orthorhombic Sm3Ni6Sb5 (Pmmn, No. 59) / DFT-r2SCAN (remark: 4f levels left out) / calculated electronic band gap 0.00 eV
monoclinic Cs15NaTa8I48 (Cm, No. 8) / r²SCAN+rVV10 / maximum local magnetic moment 0.70 Bohr magnetons / magnetisation μ0M 0.03 T / energy gain of the FM state over the most stable alternative spin configuration 1 meV per magnetic atom
triclinic La2MgCrO6 (P-1, No. 2) / DFT-r2SCAN / magnetic moment per atom 0.00 Bohr magnetons per atom
orthorhombic SrSnN2 (Pna21, No. 33) / derived from HSE06, and from the study of doping limits (r²SCAN, against HSE06's band edges) / Fermi energy range ΔEF between the two doping limits 2.09 eV